First-principles data

H<sub>2</sub>O* → OH* + H* on Ru(0001) precovered with 1.3 dmpd nm⁻² (1.59 nm² cell, dmpd: 2,4-dimethylpentadienyl) was studied in RPBE//rev-vdW-DF2 (remark: not checked against measurements), where its surface reaction energy ΔE, each adsorbate in its own cell equals -0.22 eV.
Within r2SCAN+rVV10, the reaction CBr4(g) → CBr3* + Br* (dissociative adsorption; CBr3 goes to the Sb atom and Br to the Ga atom) at two bonded surface atoms (bare Ga and bare Sb) on clean GaSb(110) (1.58 nm² cell) (remark: not checked against measurements) is found to have a precursor-state adsorption energy before reaction (negative = bound) of -0.61 eV and a reaction energy from separated reactants to product of -2.40 eV.
Within r2SCAN-D4/SMD//B3LYP-D4, the Si-Si bond-breaking attack of OH⁻(aq) on the SiH(SiH<sub>3</sub>)<sub>2</sub>-SiH<sub>3</sub> cluster model of silicon (4 additional explicit water molecules, 1 M etchant, associative mechanism) (remark: this method missed its lab check) is found to have a free energy of the pre-reaction complex with respect to the isolated reactants at 25 °C of 28.7 kJ mol⁻¹, a Gibbs free energy of the first transition state (Si-O bond formation) relative to the separated reactants at 25 °C of 50.3 kJ mol⁻¹, a free energy of intermediate 1 (adduct) at 25 °C with respect to the separated reactants of 42.9 kJ mol⁻¹, a Gibbs free energy ΔG at 25 °C of the second transition state, in which the Si–Si bond breaks, referenced to infinitely separated reactants of 65.4 kJ mol⁻¹, a ΔG(separated reactants → Int2) at 25 °C, with the bond cleaved and a new substituent on the central atom of 51.8 kJ mol⁻¹ and a Gibbs energy ΔG of transition state 3 (hydrogen transfer step) with respect to infinitely separated reactants at 25 °C of 44.9 kJ mol⁻¹.
Within r2SCAN meta-GGA, a missing O atom near the SiO<sub>2</sub>-on-4H-SiC interface on the polar faces (model 3) (5.6 Å into the amorphous SiO2 from interface 1, the Si face, (0001), of 4H-SiC against SiO2, total charge 0, reaction: Si-Si + H2 → Si-H + H-Si) (remark: one path at one site in one model; may include a change elsewhere in the stack; only H's modes are counted; not checked against measurements) is found to have a zero-point vibrational energy (ZPVE) correction to the forward barrier height, with H of 0.077 eV, a ZPE correction to E<sub>a</sub>,fwd with D in place of H of 0.054 eV, a zero-point energy correction to the reverse barrier for hydrogen of -0.085 eV, a ΔE<sub>ZPE</sub>,rev (D) of -0.060 eV, a zero-point energy contribution to ΔE of reaction, with hydrogen of 0.162 eV and a ZPE correction to ΔE<sub>rxn</sub> with D in place of H of 0.115 eV.
Co on the Sn site (CoSn) in ordered inverse spinel Zn<sub>2</sub>SnO<sub>4</sub> [P4<sub>1</sub>22] was studied in DD-RSH-CAM (remark: this method missed its lab check on levels), where its luminescence band width at room temperature for capture of an electron by the defect with charge 0 equals 0.73 eV.
Within HSE06-D3(BJ)//r2SCAN+rVV10, the reaction O-Zr(C5H5)(NMe2)2* + H2O → O-Zr(C5H5)(NMe2)(OH)* + HNMe2 (co-reactant's ligand exchange; following O-H* + ZrCp(NMe2)3 → O-Zr(C5H5)(NMe2)2* + HNMe2; the grafted Zr is bonded to one O of the surface; one surface proton has also moved) on amorphous Ta<sub>2</sub>O<sub>5</sub> surface bearing 4.7 OH groups per nm² (1.27 nm² slab cell) (remark: not checked against measurements; one patch of a glass that a learned potential made; the starting surface has a lower form) is found to have a precursor-state adsorption energy before reaction (negative = bound) of -0.98 eV and a reaction energy ΔE, separated reactants → separated products, at the most favorable site found of -0.51 eV.
The band of the umbrella of CH3 bonded to Al (one mode per cell) at the reacting site after the step AlMe3 → AlMe2* + Me* on uncovered (111) face of rhodium (lateral cell size 1.0 nm²) was studied in r2SCAN+rVV10 (remark: not checked against measurements; the product may have lower forms), where its per-cell infrared absorption intensity for light polarized normal to the surface equals 9.2 km/mol.
Within r2SCAN meta-GGA, the recoil ejection of Cl from the surface of reconstructed clean monoclinic HfO<sub>2</sub>(001) after O → 2 Cl replacement at a density of 0.9 per nm² (outermost Cl atom with 1 Cl-Hf bond to the surface, recoil along the outward surface normal, 1.06 nm² cell, 0 K) (remark: not checked against measurements) is found to have a ΔE for removal of neutral Cl to infinity (all atoms frozen) of 5.63 eV.